DFT results

When monoclinic ordered Ge0.25Si0.75O2 (space group C2, monoclinic) (+0.8% uniaxial strain along [010]) is calculated with MACE-MPA-0 (machine-learned potential), the strain energy is 0.152 meV/atom and the stress along the uniaxial loading direction (positive for tension) is 0.389 GPa.
We ran r2SCAN on orthorhombic Ti2SiGeO8 (space group Imm2, orthorhombic) (-2% biaxial strain in the (001) plane) and found that its strain energy is 10.67 meV/atom and its mean in-plane normal stress in the tension-positive convention is -8.847 GPa.
We ran SevenNet-l3i5 (machine-learned potential) on TaW6 (space group Fmmm) (-2% biaxial strain in the (010) plane) and found that its strain energy is 14.75 meV/atom and its mean in-plane normal stress in the tension-positive convention is -7.338 GPa.
When rhombohedral Bi2Pd4ZrCa (space group R-3m, rhombohedral) (+1% biaxial strain in the (0001) plane) is calculated with PET-MAD-S 1.6 (machine-learned potential), the strain energy is 2.031 meV/atom and the mean in-plane normal stress in the tension-positive convention is 1.569 GPa.
When trigonal Zn2Hg2S3Se (space group P3m1, trigonal) (+1.2% biaxial strain in the (11-20) plane) is calculated with LDA, the strain energy is 1.761 meV/atom and the mean in-plane normal stress in the tension-positive convention is 1.100 GPa.
We ran r2SCAN on rhombohedral Ga4InP4Sb (space group R3m, rhombohedral) (-1% uniaxial strain along [0001]) and found that its strain energy is 1.077 meV/atom and its stress along the uniaxial loading direction (positive for tension) is -1.458 GPa.
When NiPt (space group R-3m) (+2% biaxial strain in the (0001) plane) is calculated with MEAM (force field), the strain energy is 11.47 meV/atom and the mean in-plane normal stress in the tension-positive convention is 6.607 GPa.
When rock-salt silver chloride (space group Fm-3m, cubic) (+3% uniaxial strain along [001], other dimensions held) is calculated with PET-MAD-S 1.6 (machine-learned potential), the strain energy is 3.756 meV/atom and the stress along the uniaxial loading direction (positive for tension) is 1.731 GPa.
When monoclinic Al2CuTi3 (space group P2/m, monoclinic) (-1% biaxial strain in the (001) plane) is calculated with MACE-MPA-0 (machine-learned potential), the strain energy is 2.608 meV/atom and the mean in-plane normal stress in the tension-positive convention is -2.727 GPa.
When A15 IrNb3 (-2.4% biaxial strain in the (001) plane) is calculated with PBEsol, the strain energy is 33.88 meV/atom and the mean in-plane normal stress in the tension-positive convention is -13.51 GPa.
When orthorhombic ordered Ge0.5Si0.5O2 (space group Cmmm, orthorhombic) (+0.5% biaxial strain in the (100) plane) is calculated with PBE, the strain energy is 0.729 meV/atom and the mean in-plane normal stress in the tension-positive convention is 3.102 GPa.
When MgZnO2 (space group P3m1) (-3% biaxial strain in the (0001) plane) is calculated with SevenNet-l3i5 (machine-learned potential), the strain energy is 14.35 meV/atom and the mean in-plane normal stress in the tension-positive convention is -6.454 GPa.